1. tin dioxide, In_Sn defect in a sheet, 14.3% In substitution: PBE cell spin magnetic moment 1 μ_B, maximum site-projected spin moment 0.082 μ_B